r²SCAN+rVV10 run on In7Te10 in No. 155 finished: CBM effective mass = 0.89 m0
r2SCAN run on triclinic Ca2P2O7·2H2O finished: CBM effective mass = 0.55 m0
r²SCAN+rVV10 run on K2CeSnSe4 in No. 10 finished: CBM effective mass = 41.00 m0
r²SCAN+rVV10 run on LaAgSnTe3 in No. 63 finished: CBM effective mass = 0.40 m0
r2SCAN run on LiHo3Ge2O8F2 in No. 15 finished: CBM effective mass = 0.51 m0
r²SCAN+rVV10 run on C14H15N5S2 in No. 2 finished: CBM effective mass = 10.00 m0
r²SCAN+rVV10 run on cubic molybdenum hexafluoride finished: CBM effective mass = 21.00 m0
r²SCAN+U run on Cs2NaUBr6 in Fm-3m finished: CBM effective mass = 4.00 m0
r²SCAN+rVV10 run on C10H6BrNO2 in No. 2 finished: CBM effective mass = 3.70 m0
r²SCAN+rVV10 run on C9H9ClN4O in No. 2 finished: CBM effective mass = 4.20 m0
r²SCAN+U+rVV10 run on BaSr2MnCl8 in No. 10 finished: CBM effective mass = 0.55 m0
r2SCAN run on Cs3ScV2O8 in No. 164 finished: CBM effective mass = 1.50 m0